DFT results

1. ordered InP$_{0.5}$Sb$_{0.5}$ in No. 164, (10$\bar{1}$0) facet, 3.4 Å slab: r²SCAN mean distance to the nearest neighbour 2.794 Å, distance between the film's outermost nuclei 4.622 Å, shortest distance between two atoms 2.520 Å
2. Pd$_3$AuSn$_2$Sb$_6$ in No. 148, (0001) facet, 11.3 Å slab: r²SCAN mean distance to the nearest neighbour 2.694 Å, distance between the film's outermost nuclei 9.670 Å, shortest distance between two atoms 2.643 Å
3. MgVGe in No. 129, (100) facet, 7.6 Å slab: GGA-PBEsol mean distance to the nearest neighbour 2.562 Å, distance between the film's outermost nuclei 5.889 Å, shortest distance between two atoms 2.449 Å
4. Cd3Hg2Te5 in Imm2, (100) surface, 6.9 Å film: HSE mean distance to the nearest neighbour 2.788 Å, distance between the film's outermost nuclei 5.024 Å, shortest distance between two atoms 2.768 Å
5. BaCu$_4$As$_2$ in No. 166, (10$\bar{1}$0) facet, 3.6 Å slab: GGA-PBEsol mean distance to the nearest neighbour 2.457 Å, distance between the film's outermost nuclei 3.728 Å, shortest distance between two atoms 2.304 Å
6. Rh2Si in Pnma, (010) surface, 7.8 Å film: r²SCAN mean distance to the nearest neighbour 2.378 Å, distance between the film's outermost nuclei 5.971 Å, shortest distance between two atoms 2.352 Å
7. IrCoAl$_2$ in No. 123, (110) facet, 4.1 Å slab: r²SCAN mean distance to the nearest neighbour 2.471 Å, distance between the film's outermost nuclei 2.373 Å, shortest distance between two atoms 2.444 Å
8. SmCo2Si2 in I4/mmm, (101) surface, 3.6 Å film: GGA-PBEsol mean distance to the nearest neighbour 2.328 Å, distance between the film's outermost nuclei 2.974 Å, shortest distance between two atoms 2.150 Å
9. α-TeO2 in P41212, (100) surface, 12.1 Å film: HSE mean distance to the nearest neighbour 1.855 Å, distance between the film's outermost nuclei 11.54 Å, shortest distance between two atoms 1.791 Å
10. MgTiN2 in R-3m, (11-20) surface, 7.5 Å film: HSE mean distance to the nearest neighbour 2.010 Å, distance between the film's outermost nuclei 5.983 Å, shortest distance between two atoms 1.918 Å
11. Hf$_2$TaRu in No. 123, (110) facet, 4.5 Å slab: r²SCAN mean distance to the nearest neighbour 2.669 Å, distance between the film's outermost nuclei 2.345 Å, shortest distance between two atoms 2.641 Å
12. ordered Mg$_{0.2}$Hg$_{0.4}$Zn$_{0.4}$Te in No. 160, (11$\bar{2}$0) facet, 6.7 Å slab: HSE mean distance to the nearest neighbour 2.683 Å, distance between the film's outermost nuclei 5.090 Å, shortest distance between two atoms 2.596 Å